Calculated properties

- In-substituted ZnSe (F-43m, 3.12% In occupancy on the Zn site, 6.9×10²⁰ cm⁻³), neutral dopants in a periodic supercell, undoped r2SCAN lattice parameters, without SOC: TASK on r2SCAN geometries (remark: not checked against measurements; its carriers are neither clearly free nor bound) computed band center of the majority-spin In s states within the gap relative to E_VBM 2.57 eV, computed bottom of the In s in-gap level in the majority-spin channel, referenced to the valence band maximum 2.35 eV, computed upper edge of the majority-spin In s in-gap level relative to the VBM 2.63 eV, majority-spin in-gap In s level occupation 100 %, In-projected weight of the majority-spin In s level within the bandgap 33 %